M-phase (P21/c) HfO₂ (111) film with 6 layers of metal ions and vacuum on both sides, bare, doped with 2 Al for Hf and 1 O vacancy per 49 Å² cell, dopants in the outermost cation layer / r2SCAN+rVV10 (remark: this method missed its lab check) / segregation energy from the film's middle (negative if favorable): -1.002 eV per Al